DFT results

an antiparallel bilayer of H-WTe2 on HfS2 in AbC CbC stacking, sites lettered from the bottom, anions in capitals, strained to a common lattice | r2SCAN+rVV10 (remark: not checked against measurements; rough, as the gap is nearly or fully closed) | energy relative to AbC AcA stacking 79.66 meV per unit cell | interlayer spacing between the facing atomic planes 3.864 Å | electrostatic potential step (vacuum above minus below) 283.0 mV